## CuZn<sub>2</sub>AlTe<sub>4</sub> (I-42m, tetragonal)
DD-PBE0 results
calculated smallest direct gap: 1.939 eV

## BaCoS<sub>2</sub>O<sub>8</sub> (C2/m, monoclinic)
r2SCAN+rVV10 results
largest spin moment on one atom: 2.656 μB